Simulation summary

| Crystal | Space group | Case | Theory | Result |
|---|---|---|---|---|
| Ca2Pd2Ga | C2/c | - | DFT (r2SCAN) | bulk modulus B0 68 GPa |
| Ni2Pt2As5 | P-6m2 | (0001) surface | DFT (r2SCAN) | Ead (intact H2S, r2SCAN) -0.16 eV |
| LaCo3 | Pnma | - | DFT (r2SCAN) | D_calc 7.59 g/cm^3; signed distance to the hull of all other phases (positive above) 143 meV per atom; cohesive energy Ec 4.42 eV/atom; DOS(EF) 0.57 per eV per atom |
| ordered Hf0.4Zr0.6Ge | Pnma | - | DFT (r2SCAN) | bulk modulus B0 134 GPa |
| LiMgAs | F-43m | - | r2SCAN+rVV10 | D_calc 3.03 g/cm^3; signed distance to the hull of all other phases (positive above) -90 meV per atom; cohesive energy Ec 3.05 eV/atom |
| Mg5InAl9Te20 | P1 | - | hybrid DFT (HSE06) | calculated band gap Eg 2.36 eV |
| Ti3N2 | Fddd | - | DFT (r2SCAN) | bulk modulus B0 215 GPa |
| CaIrGe2(0 1 0) slab | Cmcm | slab: large | RPBE | ΔE_C (RPBE) 3.34 eV; ΔE_ads(CH3) at the RPBE level 0.70 eV; RPBE adsorption energy of C relative to that of CH3 2.64 eV |
| W2MoGeSi5 | Fmm2 | interstitial H | DFT (r2SCAN) | H–host binding energy for a single guest atom -1.33 eV; ΔV on adding one H atom 3.2 Å³ |
| Al4H6C3(BP4O16)(PO4) | P2_1 | - | hybrid DFT (HSE06) | calculated band gap Eg 6.79 eV |
| SrCa2P2(10-12) slab | P-3m1 | - | DFT (r2SCAN) | surface energy per unit area 0.69 J/m2 |
| CoGeSe | P2_1/c | - | r2SCAN+rVV10 | bulk modulus B0 129 GPa |